{"compound": "an isolated pair of neutral Ne and S atoms", "system": "lowest electronic state found, head-on collision, by centre-of-mass energy", "method": "scalar-relativistic ωB97M-V", "remark": "not checked against measurements", "distance of closest approach (at 1 eV) [Å]": 2.061, "distance of closest approach (at 3 eV) [Å]": 1.620, "distance of closest approach (at 10 eV) [Å]": 1.267, "distance of closest approach (at 30 eV) [Å]": 1.015, "distance of closest approach (at 100 eV) [Å]": 0.774, "distance of closest approach (at 300 eV) [Å]": 0.577}
{"compound": "neutral Ba atom interacting with a neutral Ta atom in vacuum", "system": "lowest-lying state found, central collision (b = 0), energy in the centre-of-mass frame", "method": "scalar-relativistic ωB97M-V", "remark": "not checked against measurements; lacks spin-orbit coupling, which matters here", "distance of closest approach (at 1 eV) [Å]": 2.240, "distance of closest approach (at 3 eV) [Å]": 2.060, "distance of closest approach (at 10 eV) [Å]": 1.821, "distance of closest approach (at 30 eV) [Å]": 1.569, "distance of closest approach (at 100 eV) [Å]": 1.275}
{"compound": "neutral Na atom interacting with a neutral Ar atom in vacuum", "system": "lowest-lying state found, central collision (b = 0), energy in the centre-of-mass frame", "method": "scalar-relativistic ωB97M-V", "remark": "not checked against measurements", "distance of closest approach (at 1 eV) [Å]": 2.144, "distance of closest approach (at 3 eV) [Å]": 1.832, "distance of closest approach (at 10 eV) [Å]": 1.511, "distance of closest approach (at 30 eV) [Å]": 1.204, "distance of closest approach (at 100 eV) [Å]": 0.842, "distance of closest approach (at 300 eV) [Å]": 0.604}
{"compound": "neutral Zr atom interacting with a neutral Xe atom in vacuum", "system": "lowest-lying state found, central collision (b = 0), energy in the centre-of-mass frame", "method": "scalar-relativistic PBE0", "remark": "not checked against measurements", "distance of closest approach (at 1000 eV) [Å]": 0.708, "distance of closest approach (at 3000 eV) [Å]": 0.504}
{"compound": "an isolated pair of neutral Mo and Ag atoms", "system": "lowest electronic state found, head-on collision, by centre-of-mass energy", "method": "scalar-relativistic LDA", "remark": "not checked against measurements", "distance of closest approach (at 1000 eV) [Å]": 0.691, "distance of closest approach (at 3000 eV) [Å]": 0.4905}
{"compound": "neutral Sc atom interacting with a neutral I atom in vacuum", "system": "lowest-lying state found, central collision (b = 0), energy in the centre-of-mass frame", "method": "scalar-relativistic PBE0", "remark": "not checked against measurements", "distance of closest approach (at 1000 eV) [Å]": 0.610, "distance of closest approach (at 3000 eV) [Å]": 0.4222}
{"compound": "an isolated pair of neutral Al and Sn atoms", "system": "lowest electronic state found, head-on collision, by centre-of-mass energy", "method": "scalar-relativistic LDA", "remark": "not checked against measurements", "distance of closest approach (at 1000 eV) [Å]": 0.535}
{"compound": "neutral V atom interacting with a neutral Xe atom in vacuum", "system": "lowest-lying state found, central collision (b = 0), energy in the centre-of-mass frame", "method": "scalar-relativistic r2SCAN", "remark": "not checked against measurements; r2SCAN's free V atom has a configuration that isn't the lowest in CCSD(T)", "distance of closest approach (at 1 eV) [Å]": 2.318, "distance of closest approach (at 3 eV) [Å]": 2.067, "distance of closest approach (at 10 eV) [Å]": 1.764, "distance of closest approach (at 30 eV) [Å]": 1.469, "distance of closest approach (at 100 eV) [Å]": 1.148}
{"compound": "neutral Rh atom interacting with a neutral Hf atom in vacuum", "system": "lowest-lying state found, central collision (b = 0), energy in the centre-of-mass frame", "method": "scalar-relativistic ωB97M-V", "remark": "not checked against measurements; lacks spin-orbit coupling, which matters here", "distance of closest approach (at 1 eV) [Å]": 1.678, "distance of closest approach (at 3 eV) [Å]": 1.633, "distance of closest approach (at 10 eV) [Å]": 1.524, "distance of closest approach (at 30 eV) [Å]": 1.366, "distance of closest approach (at 100 eV) [Å]": 1.148}
{"compound": "neutral Ti atom interacting with a neutral Pt atom in vacuum", "system": "lowest-lying state found, central collision (b = 0), energy in the centre-of-mass frame", "method": "scalar-relativistic MP2", "remark": "not checked against measurements; lacks spin-orbit coupling, which matters here; far from CCSD(T), as second order isn't enough", "distance of closest approach (at 1 eV) [Å]": 1.580, "distance of closest approach (at 3 eV) [Å]": 1.540, "distance of closest approach (at 10 eV) [Å]": 1.440}
{"compound": "neutral Ca atom interacting with a neutral Cs atom in vacuum", "system": "lowest-lying state found, central collision (b = 0), energy in the centre-of-mass frame", "method": "scalar-relativistic MP2", "remark": "not checked against measurements; less sure, as one determinant describes the pair poorly", "distance of closest approach (at 10 eV) [Å]": 1.958}
{"compound": "neutral O atom interacting with a neutral Zn atom in vacuum", "system": "lowest-lying state found, central collision (b = 0), energy in the centre-of-mass frame", "method": "scalar-relativistic MP2", "remark": "not checked against measurements", "distance of closest approach (at 1000 eV) [Å]": 0.3898, "distance of closest approach (at 3000 eV) [Å]": 0.2464}
{"compound": "an isolated pair of neutral Sc and Mo atoms", "system": "lowest electronic state found, head-on collision, by centre-of-mass energy", "method": "scalar-relativistic MP2", "remark": "not checked against measurements; less sure, as one determinant describes the pair poorly; far from CCSD(T), as second order isn't enough", "distance of closest approach (at 1 eV) [Å]": 1.630}
{"compound": "neutral Ag atom interacting with a neutral Ba atom in vacuum", "system": "lowest-lying state found, central collision (b = 0), energy in the centre-of-mass frame", "method": "scalar-relativistic r2SCAN", "remark": "not checked against measurements", "distance of closest approach (at 1 eV) [Å]": 2.162, "distance of closest approach (at 3 eV) [Å]": 2.017, "distance of closest approach (at 10 eV) [Å]": 1.771, "distance of closest approach (at 30 eV) [Å]": 1.513, "distance of closest approach (at 100 eV) [Å]": 1.229, "distance of closest approach (at 300 eV) [Å]": 0.987}
{"compound": "neutral Fe atom interacting with a neutral Re atom in vacuum", "system": "lowest-lying state found, central collision (b = 0), energy in the centre-of-mass frame", "method": "scalar-relativistic PBE0", "remark": "not checked against measurements; lacks spin-orbit coupling, which matters here", "distance of closest approach (at 1 eV) [Å]": 1.842, "distance of closest approach (at 3 eV) [Å]": 1.657, "distance of closest approach (at 10 eV) [Å]": 1.447, "distance of closest approach (at 30 eV) [Å]": 1.263, "distance of closest approach (at 100 eV) [Å]": 1.047}
{"compound": "an isolated pair of neutral Ni and Cd atoms", "system": "lowest electronic state found, head-on collision, by centre-of-mass energy", "method": "scalar-relativistic Hartree-Fock", "remark": "not checked against measurements", "distance of closest approach (at 3 eV) [Å]": 2.092, "distance of closest approach (at 10 eV) [Å]": 1.692, "distance of closest approach (at 30 eV) [Å]": 1.394, "distance of closest approach (at 100 eV) [Å]": 1.100, "distance of closest approach (at 300 eV) [Å]": 0.846, "distance of closest approach (at 1000 eV) [Å]": 0.614}
{"compound": "neutral Co atom interacting with a neutral Pb atom in vacuum", "system": "lowest-lying state found, central collision (b = 0), energy in the centre-of-mass frame", "method": "scalar-relativistic CCSD(T)", "remark": "not checked against measurements", "distance of closest approach (at 300 eV) [Å]": 0.900}
{"compound": "neutral Os atom interacting with a neutral Au atom in vacuum", "system": "lowest-lying state found, central collision (b = 0), energy in the centre-of-mass frame", "method": "scalar-relativistic MP2", "remark": "not checked against measurements; lacks spin-orbit coupling, which matters here", "distance of closest approach (at 10 eV) [Å]": 1.725, "distance of closest approach (at 30 eV) [Å]": 1.511, "distance of closest approach (at 100 eV) [Å]": 1.251}
{"compound": "homonuclear pair of neutral tungsten atoms in isolation", "system": "lowest-lying state found, central collision (b = 0), energy in the centre-of-mass frame", "method": "scalar-relativistic LDA", "remark": "not checked against measurements; lacks spin-orbit coupling, which matters here", "distance of closest approach (at 1 eV) [Å]": 1.616, "distance of closest approach (at 3 eV) [Å]": 1.583, "distance of closest approach (at 10 eV) [Å]": 1.505, "distance of closest approach (at 30 eV) [Å]": 1.374, "distance of closest approach (at 100 eV) [Å]": 1.176}
{"compound": "an isolated pair of neutral Si and Tc atoms", "system": "lowest electronic state found, head-on collision, by centre-of-mass energy", "method": "scalar-relativistic Hartree-Fock", "remark": "not checked against measurements", "distance of closest approach (at 1000 eV) [Å]": 0.523, "distance of closest approach (at 3000 eV) [Å]": 0.3522}
{"compound": "an isolated pair of neutral Rb and Ta atoms", "system": "lowest electronic state found, head-on collision, by centre-of-mass energy", "method": "scalar-relativistic PBE0", "remark": "not checked against measurements; lacks spin-orbit coupling, which matters here", "distance of closest approach (at 1 eV) [Å]": 2.328, "distance of closest approach (at 3 eV) [Å]": 2.073, "distance of closest approach (at 10 eV) [Å]": 1.767, "distance of closest approach (at 30 eV) [Å]": 1.492, "distance of closest approach (at 100 eV) [Å]": 1.191}
{"compound": "neutral Br atom interacting with a neutral Zr atom in vacuum", "system": "lowest-lying state found, central collision (b = 0), energy in the centre-of-mass frame", "method": "scalar-relativistic MP2", "remark": "not checked against measurements", "distance of closest approach (at 3000 eV) [Å]": 0.4495}
{"compound": "an isolated pair of neutral Co and Hg atoms", "system": "lowest electronic state found, head-on collision, by centre-of-mass energy", "method": "scalar-relativistic r2SCAN", "remark": "not checked against measurements", "distance of closest approach (at 300 eV) [Å]": 0.883, "distance of closest approach (at 1000 eV) [Å]": 0.658, "distance of closest approach (at 3000 eV) [Å]": 0.4812}
{"compound": "neutral O atom interacting with a neutral Na atom in vacuum", "system": "lowest-lying state found, central collision (b = 0), energy in the centre-of-mass frame", "method": "scalar-relativistic MP2", "remark": "not checked against measurements; less sure, as one determinant describes the pair poorly", "distance of closest approach (at 10 eV) [Å]": 1.174}
{"compound": "an isolated pair of neutral Ca and Br atoms", "system": "lowest electronic state found, head-on collision, by centre-of-mass energy", "method": "scalar-relativistic CCSD(T)", "remark": "not checked against measurements", "distance of closest approach (at 1000 eV) [Å]": 0.541}
{"compound": "neutral Ar atom interacting with a neutral Mn atom in vacuum", "system": "lowest-lying state found, central collision (b = 0), energy in the centre-of-mass frame", "method": "scalar-relativistic PBE0", "remark": "not checked against measurements", "distance of closest approach (at 1 eV) [Å]": 2.304, "distance of closest approach (at 3 eV) [Å]": 1.888, "distance of closest approach (at 10 eV) [Å]": 1.537, "distance of closest approach (at 30 eV) [Å]": 1.232, "distance of closest approach (at 100 eV) [Å]": 0.922, "distance of closest approach (at 300 eV) [Å]": 0.700}
{"compound": "neutral He atom interacting with a neutral Se atom in vacuum", "system": "lowest-lying state found, central collision (b = 0), energy in the centre-of-mass frame", "method": "scalar-relativistic r2SCAN", "remark": "not checked against measurements", "distance of closest approach (at 1 eV) [Å]": 1.911, "distance of closest approach (at 3 eV) [Å]": 1.350, "distance of closest approach (at 10 eV) [Å]": 1.037, "distance of closest approach (at 30 eV) [Å]": 0.818, "distance of closest approach (at 100 eV) [Å]": 0.592, "distance of closest approach (at 300 eV) [Å]": 0.3943}
{"compound": "neutral Tc atom interacting with a neutral Hf atom in vacuum", "system": "lowest-lying state found, central collision (b = 0), energy in the centre-of-mass frame", "method": "scalar-relativistic Hartree-Fock", "remark": "not checked against measurements; lacks spin-orbit coupling, which matters here", "distance of closest approach (at 3 eV) [Å]": 1.916, "distance of closest approach (at 10 eV) [Å]": 1.622, "distance of closest approach (at 30 eV) [Å]": 1.394, "distance of closest approach (at 100 eV) [Å]": 1.152}
{"compound": "neutral Co atom interacting with a neutral Sn atom in vacuum", "system": "lowest-lying state found, central collision (b = 0), energy in the centre-of-mass frame", "method": "scalar-relativistic ωB97M-V", "remark": "not checked against measurements", "distance of closest approach (at 1000 eV) [Å]": 0.616, "distance of closest approach (at 3000 eV) [Å]": 0.4436}
{"compound": "neutral Ni atom interacting with a neutral Zr atom in vacuum", "system": "lowest-lying state found, central collision (b = 0), energy in the centre-of-mass frame", "method": "scalar-relativistic ωB97M-V", "remark": "not checked against measurements", "distance of closest approach (at 1 eV) [Å]": 1.690, "distance of closest approach (at 3 eV) [Å]": 1.596, "distance of closest approach (at 10 eV) [Å]": 1.431, "distance of closest approach (at 30 eV) [Å]": 1.240, "distance of closest approach (at 100 eV) [Å]": 1.007, "distance of closest approach (at 300 eV) [Å]": 0.800}
{"compound": "neutral Nb atom interacting with a neutral Lu atom in vacuum", "system": "lowest-lying state found, central collision (b = 0), energy in the centre-of-mass frame", "method": "scalar-relativistic MP2", "remark": "not checked against measurements; far from CCSD(T), as second order isn't enough", "distance of closest approach (at 10 eV) [Å]": 1.580}
{"compound": "an isolated pair of neutral Ru and Cd atoms", "system": "lowest electronic state found, head-on collision, by centre-of-mass energy", "method": "scalar-relativistic PBE0", "remark": "not checked against measurements", "distance of closest approach (at 1 eV) [Å]": 2.178, "distance of closest approach (at 3 eV) [Å]": 1.989, "distance of closest approach (at 10 eV) [Å]": 1.742, "distance of closest approach (at 30 eV) [Å]": 1.481, "distance of closest approach (at 100 eV) [Å]": 1.189, "distance of closest approach (at 300 eV) [Å]": 0.934}